Simulation summary

Calculations on ordered ZnS0.2Se0.6Te0.2 (Imm2) (under biaxial strain of +1.6% in the (001) plane) with RPBE yield a volume per atom of 26.3 A^3/atom.
Calculations on AlBP2 (P-3m1) with DFT (LDA) yield a volume per atom of 13.4 A^3/atom.